DFT results

gaseous MoCl(NH2), name: amidochloromolybdenum; CCSD(T)//ωB97X-D3(BJ) (remark: not checked against measurements); vertical IP: 8.13 eV; AIE: 7.70 eV; EA_v: 0.88 eV